DFT results

According to r2SCAN+rVV10 shifted to the HSE06 gap, C$_{12}$H$_8$Cl$_2$N$_4$Pd (space group P2$_1$/c, #14) has an onset of direct absorption at 1 per μm of 3.52 eV, a calculated onset above band gap of 0.63 eV, an onset of direct absorption at 10 per μm of 3.99 eV, a direct absorption at 589 nm of 0.00 per μm and an efficiency of an ideal solar cell 0.5 μm thick by direct absorption of 2.2 %.
At the r2SCAN+rVV10 shifted to the HSE06 gap level, AgNb$_2$F$_{12}$ (space group P$\bar{1}$, #2) shows an onset of direct absorption at 1 per μm of 3.29 eV, a calculated onset above band gap of 0.03 eV, an onset of direct absorption at 10 per μm of 4.93 eV, a direct absorption at 589 nm of 0.00 per μm and an efficiency of an ideal solar cell 0.5 μm thick by direct absorption of 0.5 %.
According to r2SCAN+rVV10 shifted to the HSE06 gap, LaAgBr$_4$ (space group C2/m, #12) has an onset of direct absorption at 1 per μm of 3.92 eV, a calculated onset above band gap of 0.48 eV, an onset of direct absorption at 10 per μm of 4.40 eV, a direct absorption at 589 nm of 0.00 per μm and an efficiency of an ideal solar cell 0.5 μm thick by direct absorption of 0.1 %.
At the r2SCAN+rVV10 shifted to the HSE06 gap level, RbNaZnBr$_4$ (space group P2$_1$/m, #11) shows an onset of direct absorption at 1 per μm of 4.96 eV, a calculated onset above band gap of 0.07 eV, an onset of direct absorption at 10 per μm of 5.76 eV, a direct absorption at 589 nm of 0.00 per μm and an efficiency of an ideal solar cell 0.5 μm thick by direct absorption of 0.0 %.
According to r2SCAN+rVV10 shifted to the HSE06 gap, RbAg$_2$YCl$_6$ (space group R3, #146) has an onset of direct absorption at 1 per μm of 4.83 eV, a calculated onset above band gap of 0.90 eV, an onset of direct absorption at 10 per μm of 5.02 eV, a direct absorption at 589 nm of 0.00 per μm and an efficiency of an ideal solar cell 0.5 μm thick by direct absorption of 0.0 %.
At the r2SCAN shifted to the HSE06 gap level, CaZnF$_4$ (space group I4$_1$/amd, #141) shows an onset of direct absorption at 1 per μm of 7.36 eV, a calculated onset above band gap of 0.03 eV, an onset of direct absorption at 10 per μm of 8.48 eV, a direct absorption at 589 nm of 0.00 per μm and an efficiency of an ideal solar cell 0.5 μm thick by direct absorption of 0.0 %.
According to r2SCAN shifted to the HSE06 gap, monoclinic KZn₄(BO₃)₃ (space group No. 13) has an onset of direct absorption at 1 per μm of 5.43 eV, a calculated onset above band gap of 0.67 eV, an onset of direct absorption at 10 per μm of 6.62 eV, a direct absorption at 589 nm of 0.00 per μm and an efficiency of an ideal solar cell 0.5 μm thick by direct absorption of 0.0 %.
At the r2SCAN+rVV10 shifted to the HSE06 gap level, Li$_2$CuTaSe$_4$ (space group P$\bar{4}$2m, #111) shows an onset of direct absorption at 1 per μm of 3.20 eV, a calculated onset above band gap of 0.43 eV, an onset of direct absorption at 10 per μm of 3.64 eV, a direct absorption at 589 nm of 0.00 per μm and an efficiency of an ideal solar cell 0.5 μm thick by direct absorption of 2.3 %.
At the r2SCAN shifted to the HSE06 gap level, MgSn2F6 (space group P21/c) shows an onset of direct absorption at 1 per μm of 5.38 eV, a calculated onset above band gap of 0.15 eV, an onset of direct absorption at 10 per μm of 5.55 eV, a direct absorption at 589 nm of 0.00 per μm and an efficiency of an ideal solar cell 0.5 μm thick by direct absorption of 0.0 %.
At the r2SCAN shifted to the HSE06 gap level, Na3LiCuTeO6 (space group C2) shows an onset of direct absorption at 1 per μm of 3.92 eV, a calculated onset above band gap of 0.09 eV, an onset of direct absorption at 10 per μm of 5.63 eV, a direct absorption at 589 nm of 0.00 per μm and an efficiency of an ideal solar cell 0.5 μm thick by direct absorption of 0.1 %.
At the r2SCAN+U shifted to the HSE06 gap level, TlCeMgBr$_6$ (space group P$\bar{3}$1c, #163) shows an onset of direct absorption at 1 per μm of 5.59 eV, a calculated onset above band gap of 1.08 eV, an onset of direct absorption at 10 per μm of 6.88 eV, a direct absorption at 589 nm of 0.00 per μm and an efficiency of an ideal solar cell 0.5 μm thick by direct absorption of 0.0 %.
At the r2SCAN+rVV10 shifted to the HSE06 gap level, Sr2GaO3Br (space group P4/nmm) shows an onset of direct absorption at 1 per μm of 4.50 eV, a calculated onset above band gap of 0.41 eV, an onset of direct absorption at 10 per μm of 5.16 eV, a direct absorption at 589 nm of 0.00 per μm and an efficiency of an ideal solar cell 0.5 μm thick by direct absorption of 0.0 %.
According to r2SCAN shifted to the HSE06 gap, KBC$_9$N$_3$F$_5$ (space group P2$_1$/c, #14) has an onset of direct absorption at 1 per μm of 5.46 eV, a calculated onset above band gap of 0.11 eV, an onset of direct absorption at 10 per μm of 5.56 eV, a direct absorption at 589 nm of 0.00 per μm and an efficiency of an ideal solar cell 0.5 μm thick by direct absorption of 0.0 %.
According to r2SCAN shifted to the HSE06 gap, Ba$_2$CuF$_6$ (space group I4/mmm, #139) has an onset of direct absorption at 1 per μm of 4.36 eV, a calculated onset above band gap of 0.56 eV, an onset of direct absorption at 10 per μm of 4.41 eV, a direct absorption at 589 nm of 0.00 per μm and an efficiency of an ideal solar cell 0.5 μm thick by direct absorption of 0.0 %.
According to r2SCAN shifted to the HSE06 gap, KRhSnO$_4$ (space group Imma, #74) has an onset of direct absorption at 1 per μm of 3.30 eV, a calculated onset above band gap of 0.22 eV, an onset of direct absorption at 10 per μm of 3.84 eV, a direct absorption at 589 nm of 0.00 per μm and an efficiency of an ideal solar cell 0.5 μm thick by direct absorption of 2.3 %.
At the r2SCAN+rVV10 shifted to the HSE06 gap level, C$_9$H$_{12}$CuN$_4$O$_4$ (space group P$\bar{1}$, #2) shows an onset of direct absorption at 1 per μm of 3.95 eV, a calculated onset above band gap of 0.00 eV, an onset of direct absorption at 10 per μm of 3.95 eV, a direct absorption at 589 nm of 0.00 per μm and an efficiency of an ideal solar cell 0.5 μm thick by direct absorption of 0.0 %.
At the r2SCAN shifted to the HSE06 gap level, CsBe$_2$(BO$_3$)F$_2$ (space group R32, #155) shows an onset of direct absorption at 1 per μm of 8.55 eV, a calculated onset above band gap of 0.73 eV, an onset of direct absorption at 10 per μm of 9.19 eV, a direct absorption at 589 nm of 0.00 per μm and an efficiency of an ideal solar cell 0.5 μm thick by direct absorption of 0.0 %.
At the r2SCAN shifted to the HSE06 gap level, YTa$_7$O$_{19}$ (space group P$\bar{6}$c2, #188) shows an onset of direct absorption at 1 per μm of 4.94 eV, a calculated onset above band gap of 0.11 eV, an onset of direct absorption at 10 per μm of 5.29 eV, a direct absorption at 589 nm of 0.00 per μm and an efficiency of an ideal solar cell 0.5 μm thick by direct absorption of 0.0 %.
At the r2SCAN shifted to the HSE06 gap level, CsK$_2$Sc(PO$_4$)$_2$ (space group P$\bar{3}$m1, #164) shows an onset of direct absorption at 1 per μm of 6.36 eV, a calculated onset above band gap of 0.21 eV, an onset of direct absorption at 10 per μm of 6.68 eV, a direct absorption at 589 nm of 0.00 per μm and an efficiency of an ideal solar cell 0.5 μm thick by direct absorption of 0.0 %.
At the r2SCAN+U+rVV10 shifted to the HSE06 gap level, Mn$_2$(TeO$_3$)Br$_2$ (space group P2$_1$/m, #11) shows an onset of direct absorption at 1 per μm of 3.99 eV, a calculated onset above band gap of 0.16 eV, an onset of direct absorption at 10 per μm of 4.45 eV, a direct absorption at 589 nm of 0.00 per μm and an efficiency of an ideal solar cell 0.5 μm thick by direct absorption of 0.0 %.
At the r2SCAN shifted to the HSE06 gap level, KW$_2$O$_5$(AsO$_4$) (space group P2$_1$2$_1$2$_1$, #19) shows an onset of direct absorption at 1 per μm of 4.00 eV, a calculated onset above band gap of 0.53 eV, an onset of direct absorption at 10 per μm of 4.51 eV, a direct absorption at 589 nm of 0.00 per μm and an efficiency of an ideal solar cell 0.5 μm thick by direct absorption of 0.3 %.
According to r2SCAN+U shifted to the HSE06 gap, VF$_3$ (space group P2$_1$/c, #14) has an onset of direct absorption at 1 per μm of 3.24 eV, a calculated onset above band gap of 0.23 eV, an onset of direct absorption at 10 per μm of 3.53 eV, a direct absorption at 589 nm of 0.00 per μm and an efficiency of an ideal solar cell 0.5 μm thick by direct absorption of 2.4 %.
At the r2SCAN+rVV10 shifted to the HSE06 gap level, Hg$_2$SiO$_4$ (space group Fddd, #70) shows an onset of direct absorption at 1 per μm of 3.64 eV, a calculated onset above band gap of 0.73 eV, an onset of direct absorption at 10 per μm of 4.85 eV, a direct absorption at 589 nm of 0.00 per μm and an efficiency of an ideal solar cell 0.5 μm thick by direct absorption of 0.8 %.
At the r2SCAN+rVV10 shifted to the HSE06 gap level, C$_6$H$_{11}$NO$_2$ (space group P$\bar{1}$, #2) shows an onset of direct absorption at 1 per μm of 6.81 eV, a calculated onset above band gap of 0.22 eV, an onset of direct absorption at 10 per μm of 7.52 eV, a direct absorption at 589 nm of 0.00 per μm and an efficiency of an ideal solar cell 0.5 μm thick by direct absorption of 0.0 %.